PBEsol predicts that orthorhombic uranium niobium boride (UNb2B4) [#71] has a volume of 11.4 Å³/atom.
r2SCAN+rVV10 gives KAgO2 [C2/m] a shear modulus of 19 GPa and a Young's modulus of 52 GPa.